Within DFT (r2SCAN), rhombohedral Ba-La-Cu compound BaLa₂Cu (R3̄m) is found to have a near-Fermi-level density of states (DOS, window half-width ≈ 0.2 eV) of 1.513 states/eV per atom and a Fermi-surface average of vF of 1.896 10⁵ m/s.
monoclinic Co-Ag-Pd compound Co₂AgPd (P2₁/m) (on the lattice of Co2NiPd) was studied in DFT (PBEsol), where its near-Fermi-level density of states (DOS, window half-width ≈ 0.2 eV) equals 0.730 states/eV per atom, its spin polarization ratio near the Fermi energy equals -61.27 % and its maximum atom-resolved spin moment equals 1.748 Bohr magnetons.
CaAg2Ge2 (I4/mmm) (+3% biaxial strain in the (001) plane) was studied in SCAN, where its near-Fermi-level density of states (DOS, window half-width ≈ 0.2 eV) equals 0.293 states/eV per atom.
Within DFT (PBEsol), rhombohedral Sr-Ag-Ga compound Sr₂AgGa (R3m) is found to have a near-Fermi-level density of states (DOS, window half-width ≈ 0.2 eV) of 0.767 states/eV per atom and a Fermi-surface average of vF of 3.509 10⁵ m/s.
Within DFT (PBEsol), BeSe2 (C2/m) (at 2 GPa) is found to have a near-Fermi-level density of states (DOS, window half-width ≈ 0.2 eV) of 0.205 states/eV per atom, a Fermi-surface average of vF of 4.527 10⁵ m/s and an enthalpy relative to the Pnnm phase of 84.87 meV atom⁻¹.
Within r²SCAN+D3(BJ), orthorhombic La-Rh-Ag compound La₄RhAg₃ (Pmm2) (-2.25% biaxial strain in the (100) plane) is found to have a near-Fermi-level density of states (DOS, window half-width ≈ 0.2 eV) of 0.850 states/eV per atom, an E(ε) − E(0) of 6.528 meV atom⁻¹ and a mean in-plane normal stress in the tension-positive convention of -1.656 GPa.
monoclinic Cu₄ReSeTe₃ (Cm) was studied in AM05, where its near-Fermi-level density of states (DOS, window half-width ≈ 0.2 eV) equals 0.822 states/eV per atom.
Within DFT-LDA, Au5Zn3 (P4/mmm) (at 5 GPa) is found to have a near-Fermi-level density of states (DOS, window half-width ≈ 0.2 eV) of 0.239 states/eV per atom.
Within revTPSS, cubic barium manganese tantalum oxide (Ba₂MnTaO₆) (Fm3̄m) is found to have a near-Fermi-level density of states (DOS, window half-width ≈ 0.2 eV) of 0.176 states/eV per atom, a spin polarization ratio near the Fermi energy of 100 % and a maximum atom-resolved spin moment of 3.639 Bohr magnetons.
Sc4C2SbAs (P-6m2) (+1% biaxial strain in the (11-20) plane) was studied in DFT-LDA, where its near-Fermi-level density of states (DOS, window half-width ≈ 0.2 eV) equals 0.310 states/eV per atom.
Within DFT (PBEsol), Ti8Ru (I4/mmm) (at 12 GPa) is found to have a near-Fermi-level density of states (DOS, window half-width ≈ 0.2 eV) of 1.537 states/eV per atom.
rhombohedral ruthenium bismuth aluminum oxide (RuBi₂AlO₆) (R3̄) was studied in rev-vdW-DF2, where its near-Fermi-level density of states (DOS, window half-width ≈ 0.2 eV) equals 0.452 states/eV per atom, its spin polarization ratio near the Fermi energy equals -84.81 % and its maximum atom-resolved spin moment equals 0.715 Bohr magnetons.